- C4H32N2O20P4Zn (P-1): r2SCAN + spin-orbit coupling hole-band spin splitting 0.00 meV, linear spin-splitting coefficient for holes 0.00 eV Å, magnitude of the conduction-band spin splitting 0.00 meV, k-linear conduction-band spin-splitting coefficient 0.00 eV Å
- Cs$_4$CaBr$_6$ (R$\bar{3}$c, #167): r2SCAN + spin-orbit coupling hole-band spin splitting 0.00 meV, linear spin-splitting coefficient for holes 0.00 eV Å, magnitude of the conduction-band spin splitting 0.00 meV, k-linear conduction-band spin-splitting coefficient 0.00 eV Å
- Ba$_2$P$_6$O$_{17}$ (P2$_1$/c, #14): r2SCAN + spin-orbit coupling hole-band spin splitting 0.00 meV, linear spin-splitting coefficient for holes 0.00 eV Å, magnitude of the conduction-band spin splitting 0.00 meV, k-linear conduction-band spin-splitting coefficient 0.00 eV Å
- C$_{16}$H$_{20}$N$_4$O$_4$ (P$\bar{1}$, #2): r2SCAN + spin-orbit coupling hole-band spin splitting 0.00 meV, linear spin-splitting coefficient for holes 0.00 eV Å, magnitude of the conduction-band spin splitting 0.00 meV, k-linear conduction-band spin-splitting coefficient 0.00 eV Å
- CsAg$_3$Se$_2$ (P$\bar{3}$m1, #164): r2SCAN + spin-orbit coupling hole-band spin splitting 0.00 meV, linear spin-splitting coefficient for holes 0.00 eV Å, magnitude of the conduction-band spin splitting 0.00 meV, k-linear conduction-band spin-splitting coefficient 0.00 eV Å
- PbGe$_2$Br$_6$ (C2/m, #12): r2SCAN + spin-orbit coupling hole-band spin splitting 0.00 meV, linear spin-splitting coefficient for holes 0.00 eV Å, magnitude of the conduction-band spin splitting 0.00 meV, k-linear conduction-band spin-splitting coefficient 0.00 eV Å
- LuTa$_7$O$_{19}$ (P$\bar{6}$c2, #188): r2SCAN + spin-orbit coupling hole-band spin splitting 0.00 meV, magnitude of the conduction-band spin splitting 91 meV
- CaPbBr$_4$ (C2/m, #12): r2SCAN + spin-orbit coupling hole-band spin splitting 0.00 meV, linear spin-splitting coefficient for holes 0.00 eV Å, magnitude of the conduction-band spin splitting 0.00 meV, k-linear conduction-band spin-splitting coefficient 0.00 eV Å
- LiAc2HS3 (Immm): r2SCAN + spin-orbit coupling hole-band spin splitting 0.00 meV, linear spin-splitting coefficient for holes 0.00 eV Å, magnitude of the conduction-band spin splitting 0.00 meV, k-linear conduction-band spin-splitting coefficient 0.00 eV Å
- BaSrLa$_4$O$_8$ (Pmc2$_1$, #26): r2SCAN + spin-orbit coupling hole-band spin splitting 21 meV, linear spin-splitting coefficient for holes 0.21 eV Å, magnitude of the conduction-band spin splitting 0.00 meV
- Ga$_3$Te$_3$I (Pnma, #62): r2SCAN + spin-orbit coupling hole-band spin splitting 0.00 meV, linear spin-splitting coefficient for holes 0.00 eV Å, magnitude of the conduction-band spin splitting 0.00 meV, k-linear conduction-band spin-splitting coefficient 0.00 eV Å
- NiSi$_{64}$ (P$\bar{4}$3m, #215): r2SCAN + spin-orbit coupling hole-band spin splitting 0.00 meV, magnitude of the conduction-band spin splitting 0.00 meV
- IrSe2F (P3m1): r2SCAN + spin-orbit coupling hole-band spin splitting 79 meV, magnitude of the conduction-band spin splitting 300 meV
- In$_2$GeTe (I$\bar{4}$2d, #122): r2SCAN + spin-orbit coupling hole-band spin splitting 4 meV, linear spin-splitting coefficient for holes 0.95 eV Å, magnitude of the conduction-band spin splitting 3 meV, k-linear conduction-band spin-splitting coefficient 0.95 eV Å
- GePN$_3$ (P2$_1$, #4): r2SCAN + spin-orbit coupling hole-band spin splitting 1 meV, magnitude of the conduction-band spin splitting 0.00 meV
- Ba$_3$PbV$_4$O$_{14}$ (P$\bar{1}$, #2): r2SCAN + spin-orbit coupling hole-band spin splitting 0.00 meV, linear spin-splitting coefficient for holes 0.00 eV Å, magnitude of the conduction-band spin splitting 0.00 meV, k-linear conduction-band spin-splitting coefficient 0.00 eV Å